| Crystal | Space group | System | Functional | Remark | Result |
|---|---|---|---|---|---|
| 180° DW on (010) in o-HfO2 (Pca21) | - | locally Pbca wall with reversed tetragonal distortion and in-register polar layers, strained +3% along a and 0% along b | HSE06 on r²SCAN+rVV10 geometries | not checked against measurements | EDW 36.7 mJ/m² |
| WO3 (amorphous) | - | reaction W-O + H2 → W-H + H-O of one molecule with one W-O bond, one 1.83 Å bond taken as typical, in a 112° W–O–W linkage with 6 O on the attacked W and 2 W on the leaving-group O, reactant state with the molecule nearby | r²SCAN+rVV10 | a learned potential made the glass; its cells are open ones, with large voids | d(W–O) between the attacked and leaving atoms 1.83 Å; W–H attack distance (target atom to the attacking atom of the molecule) 3.85 Å; H(attacking)–H(transferred) distance 0.75 Å; distance between the leaving O and the transferred H 3.61 Å |
| 3C-SiC | F-43m | defect pair of carbon on the silicon site and aluminum at the silicon position, 3C polytype, charge 0, spin 1/2, about Cs symmetry, nucleus: Al with 4 C at 1.95 to 2.19 Å, part of the defect, 2.19 Å from the atom with the most spin | DD-PBE0 on HSE06 geometries | - | ²⁷Al nuclear quadrupole coupling constant (NQCC) 16.7 MHz; integrated spin magnetization in the atom's Voronoi volume 0.051 electrons |
| O vacancy next to 2 substitutional N on 2 neighboring O sites, near the interface of amorphous HfO2 on amorphous In2O3 | - | at a depth of 2.0 Å in amorphous HfO2 from interface 1 | HSE06 | one site in one model | net spin moment of the cell at charge +5 1 μ_B; maximum Hirshfeld spin moment on a single atom (N), charge state +5 0.50 μ_B |
| freestanding ZnO thin film with (10-10) orientation and 6 cation layers derived from the wurtzite structure (P63mc) | - | 2×1 cell with bare faces: 1 Be substituted for Zn, 34 Å² cell, dopant layer = 2nd cation layer from the surface | r²SCAN+rVV10 | this method missed its lab check | segregation energy of Be from the film's middle, negative if favorable -0.039 eV per Be |
| α-quartz SiO2 | - | defect pair of zirconium at the silicon position and sulfur at the oxygen position, net magnetization 0 μB (q = 0), 1 μB (q = -1) | HISS | - | mass-weighted atomic displacement between the relaxed 0 and -1 charge states 4.45 amu^½ Å; largest single-atom relaxation between charge states 0 and -1 0.39 Å |
| the reaction CH3C(CH2)(CH3)N* → CH3C(CH2)CH3* + N* on Si-terminated Mo3Si(110) precovered with 14.8 Si per nm² | - | 1.35 nm² cell | r²SCAN+rVV10//rev-vdW-DF2 | the same calculation in rev-vdW-DF2 missed its lab check on clean surfaces' barriers; the surface itself rearranges; an adsorbed state may be short-lived; the layer has a lower arrangement that the search missed; the layer rearranges into a lower form than its reference; the barrier may be too low, as DFT didn't follow the whole path | intrinsic activation energy of the surface step, from the adsorbed reactant 0.78 eV |
| amorphous Ga-Zn-O with Ga:Zn = 1:2 | - | O atom (bonded to 2 Ga and 2 Zn; 2.83 Å from the defect) at interstitial H (charge +1; as a hydroxyl; nearest metals Ga at 2.2 Å, Ga at 2.4 Å, Zn at 2.5 Å, Zn at 2.7 Å and Zn at 2.9 Å) | LAK on r²SCAN geometries | such values missed their lab check; a learned potential made the glass | ¹⁷O quadrupolar coupling constant C_Q 2.08 MHz |